HSE gives a complex of B substituting for C and N substituting for C in 4H-SiC [P6₃mc, no. 186] (4H polytype, charge +1, spin 1/2, on the hexagonal site of C and the quasi-cubic site of C, about C1 symmetry, nucleus: Si with 3 C at 1.87 to 1.91 Å and 1 B at 1.98 Å, 1.98 Å from the atom with the most spin) an integrated spin magnetization in the atom's Voronoi volume of 0.053 electrons, an integrated s spin density inside the atomic PAW sphere of 0.001 electrons, a net p-electron spin within the atom's projector augmented-wave sphere of 0.029 electrons and a d-orbital spin population in the atom's PAW sphere of 0.011 electrons.
r2SCAN on HSE06 geometries gives a complex of Pt on a lattice site and the C interstitial in diamond cubic Si (charge +1, spin 1/2, about Cs symmetry, nucleus: Si with 4 Si at 2.32 to 2.36 Å, 3.29 Å from the atom with the most spin, mean of 2 alike) an integrated spin magnetization in the atom's Voronoi volume of 0.045 electrons.